Simulation summary

compound; case; functional; remark; result
single F-for-O substitution in amorphous-phase Ga2O3; charge -1, as a fluoride ion, with two electrons trapped near it, with F bonded to Ga at 1.95 Å, Ga at 2.15 Å; r²SCAN; a learned potential made the glass; "highest defect-mode frequency in the harmonic, fixed-host approximation 383 cm-1; Bader effective charge of that F -0.82 e"
substitutional Cl on the O site in amorphous In-Ga-O (In:Ga = 2:1); charge +1, as a chloride ion, with Cl bonded to Ga at 2.29 Å, Ga at 2.31 Å; r²SCAN; a learned potential made the glass; "highest defect-mode frequency in the harmonic, fixed-host approximation 321 cm-1; Bader effective charge of that Cl -0.63 e"
amorphous indium gallium zinc oxide (In:Ga:Zn = 2:1:2 in atomic ratio) with interstitial oxygen; charge -2, as an oxide ion, with O bonded to Zn at 2.02 Å, Zn at 2.06 Å, In at 2.13 Å, In at 2.25 Å; r²SCAN; a learned potential made the glass; "highest defect-mode frequency in the harmonic, fixed-host approximation 509 cm-1; Bader effective charge of that O -1.29 e"
one N atom replacing one O atom in amorphous In-Ga-Zn oxide (In:Ga:Zn atomic ratio 3:1:1); charge -1, as a nitride ion, with N bonded to In at 2.12 Å, In at 2.20 Å, In at 2.27 Å, In at 2.31 Å, In at 2.49 Å; r²SCAN; a learned potential made the glass; "highest defect-mode frequency in the harmonic, fixed-host approximation 569 cm-1; Bader effective charge of that N -1.58 e"
amorphous indium gallium zinc oxide (In:Ga:Zn = 3:2:1 in atomic ratio) with interstitial fluorine; charge -1, as a fluoride ion, with F bonded to Zn at 2.07 Å, Ga at 2.16 Å, In at 2.33 Å; r²SCAN; a learned potential made the glass; "highest defect-mode frequency in the harmonic, fixed-host approximation 361 cm-1; Bader effective charge of that F -0.81 e"
single N-for-O substitution in a low-density model of amorphous InGaZnO4 at 4.75 g/cm³; charge -1, as a nitride ion, with N bonded to Ga at 1.90 Å, Zn at 1.96 Å, Ga at 1.96 Å, In at 2.28 Å; r²SCAN; a learned potential made the glass; "highest defect-mode frequency in the harmonic, fixed-host approximation 636 cm-1; Bader effective charge of that N -1.60 e"
substitutional Cl on the O site in amorphous Ga-Zn-O (Ga:Zn = 1:1); charge +1, as a chloride ion, with Cl bonded to Ga at 2.27 Å, Ga at 2.30 Å, Zn at 2.73 Å; r²SCAN; a learned potential made the glass; "highest defect-mode frequency in the harmonic, fixed-host approximation 307 cm-1; Bader effective charge of that Cl -0.62 e"
one added water molecule (whole or as two hydroxyls) in amorphous In-Zn oxide (In:Zn = 1:5); charge 0, as two hydroxyls, with O bonded to Zn at 1.94 Å, Zn at 1.98 Å, Zn at 2.30 Å, and O bonded to Zn at 1.97 Å, Zn at 2.16 Å, Zn at 2.22 Å; r²SCAN; a learned potential made the glass; "highest defect-mode frequency in the harmonic, fixed-host approximation 3306 cm-1; avg. Bader charge per atom of that O -1.29 e"